DFT results

Within r²SCAN, ZrNiBi in F-43m is found to have a magnetic moment per atom of 0.00 μB/atom. Hf5Na2N6 in R-3m was studied in r²SCAN, where its ρ equals 9.73 g cm⁻³, its energy above the convex hull of competing phases equals 44 meV atom⁻¹, its E_coh per atom equals 6.43 eV/atom and its density of states at the Fermi level equals 0.23 per eV per atom. ThMnGeO6 in P312 was studied in r²SCAN, where its formation energy from the elements equals -2.68 eV/atom. Within r²SCAN, against HSE06's band edges, interstitial H in NaGaSiO4 in R3 is found to have a donor ionisation energy (EC − ED) of 1.53 eV, an acceptor ionization energy ΔEA from the valence band edge of 4.39 eV, a min(ET − EV, EC − ET) for the deepest defect level of 1.53 eV and a H⁺ interstitial formation energy at the top of the valence band (chemical potential from H2 gas) of -2.28 eV. Within r²SCAN, ScCuBaSe3 in Cmcm is found to have a volume per atom of 24.1 Å^3/atom. Within RPBE, a (001)-oriented surface of ordered RhIn0.75Al0.25 in P2/m is found to have a DFT-RPBE adsorption energy E_ads of H of -0.25 eV. RuFe2V2Te in I4/mmm was studied in r²SCANh, where its ρ equals 6.82 g cm⁻³ and its energy above the convex hull of competing phases equals 291 meV atom⁻¹. NpNbC2 in R-3m was studied in r²SCAN, where its ρ equals 11.21 g cm⁻³, its energy above the convex hull of competing phases equals -50 meV atom⁻¹, its E_coh per atom equals 7.04 eV/atom and its density of states at the Fermi level equals 0.45 per eV per atom.